Simulation summary

[PBEsol] AgCuSnTe3 (P21/m), +1.6% uniaxial strain along [100]: density of states N(E) averaged over approximately EF ± 0.4 eV = 0.442 states/eV per atom, strain energy Es = 0.916 meV/atom, uniaxial stress σ (positive in tension) = 0.803 GPa
[PBEsol] MnFe2Co4Pt2 (P3m1): density of states N(E) averaged over approximately EF ± 0.2 eV = 1.286 states/eV per atom, spin polarisation of the electronic states near the Fermi level = -35.95 %, largest local spin magnetic moment μ_spin = 2.732 μB
[SevenNet-0 (machine-learned potential)] Hf3S (No. 182) (remark: doubtful: it relaxed to a cell whose proportions differ from the given one's by over 8%): ΔHf = -0.7 eV atom⁻¹
[HSE06] MgSc2Ir (P4/mmm), -0.5% biaxial strain in the (110) plane: theoretical band gap = 0.0 eV